Calculated properties

La₃SiTe₂ (Immm) by r2SCAN+rVV10 → interband ε2 (3 eV) 7.6, interband ε2 (5 eV) 9.9
YIr2Al10 (Cmcm) by r²SCAN → interband ε2 (3 eV) 20, interband ε2 (5 eV) 9.7
NbO (Pm-3m) by r²SCAN → interband ε2 (0.5 eV) 9.3, interband ε2 (0.75 eV) 30, interband ε2 (1 eV) 22, interband ε2 (1.25 eV) 15, interband ε2 (1.5 eV) 15, interband ε2 (2 eV) 20
Al₃La (P6₃/mmc) by r²SCAN → interband ε2 (3 eV) 18, interband ε2 (5 eV) 6.8
Ga₂ZnAu (P2₁/m) by r²SCAN → interband ε2 (3 eV) 14, interband ε2 (5 eV) 3.6
YLa₃Ba₃Se₈ (R-3m) by r2SCAN+rVV10 → interband ε2 (0.5 eV) 1.4, interband ε2 (0.75 eV) 3.9, interband ε2 (1 eV) 1.1, interband ε2 (1.25 eV) 0.64, interband ε2 (1.5 eV) 0.58, interband ε2 (2 eV) 0.85
Mg8PtGe2 (C2/m) by r²SCAN → interband ε2 (0.5 eV) 41, interband ε2 (0.75 eV) 28, interband ε2 (1 eV) 29, interband ε2 (1.25 eV) 40, interband ε2 (1.5 eV) 36, interband ε2 (2 eV) 29
Al₂Pt₂PdLa (P-3m1) by r²SCAN → interband ε2 (3 eV) 8.2, interband ε2 (5 eV) 7.5
HfTiZnIn (P4mm) by r²SCAN → interband ε2 (0.5 eV) 52, interband ε2 (0.75 eV) 43, interband ε2 (1 eV) 34, interband ε2 (1.25 eV) 27, interband ε2 (1.5 eV) 22, interband ε2 (2 eV) 18
Sn₂Pd₂ZrSc (R3m) by r²SCAN → interband ε2 (3 eV) 15, interband ε2 (5 eV) 9.6
Al₃Y₅ (I4/mcm) by r²SCAN → interband ε2 (0.5 eV) 50, interband ε2 (0.75 eV) 44, interband ε2 (1 eV) 39, interband ε2 (1.25 eV) 31, interband ε2 (1.5 eV) 22, interband ε2 (2 eV) 16
V6IrGa (Pm-3) by r²SCAN → interband ε2 (0.5 eV) 105, interband ε2 (0.75 eV) 63, interband ε2 (1 eV) 62, interband ε2 (1.25 eV) 60, interband ε2 (1.5 eV) 44, interband ε2 (2 eV) 31
TcZr₃ (Immm) by r²SCAN → interband ε2 (3 eV) 22, interband ε2 (5 eV) 9.9
Sn₃Ir₂Hf₃ (P-62m) by r²SCAN → interband ε2 (3 eV) 19, interband ε2 (5 eV) 13
In₂ZnSr₂ (Amm2) by r²SCAN → interband ε2 (3 eV) 8.6, interband ε2 (5 eV) 3.8
La2Ir3CuGe4 (P-4m2) by r²SCAN → interband ε2 (3 eV) 10, interband ε2 (5 eV) 9.3
Sn₂Pd₆Se (P-62m) by r²SCAN → interband ε2 (0.5 eV) 83, interband ε2 (0.75 eV) 65, interband ε2 (1 eV) 44, interband ε2 (1.25 eV) 31, interband ε2 (1.5 eV) 26, interband ε2 (2 eV) 15
PdRhSr₆ (C2/m) by r2SCAN+rVV10 → interband ε2 (3 eV) 4.7, interband ε2 (5 eV) 1.6
ZnCu₂Pd₉ (P4/mmm) by r²SCAN → interband ε2 (3 eV) 9.2, interband ε2 (5 eV) 5.8
La8Ga2Al (Immm) by r²SCAN → interband ε2 (3 eV) 11, interband ε2 (5 eV) 5.6
Ru₂NbY (P4/mmm) by r²SCAN → interband ε2 (3 eV) 20, interband ε2 (5 eV) 12
SnNb3Se6 (P6322) by r²SCAN → interband ε2 (3 eV) 13, interband ε2 (5 eV) 11
PtNiY₂C (P4/mmm) by r²SCAN → interband ε2 (3 eV) 8.9, interband ε2 (5 eV) 7.4
Y5Au2Sn (I4/mcm) by r²SCAN → interband ε2 (0.5 eV) 55, interband ε2 (0.75 eV) 38, interband ε2 (1 eV) 35, interband ε2 (1.25 eV) 27, interband ε2 (1.5 eV) 19, interband ε2 (2 eV) 13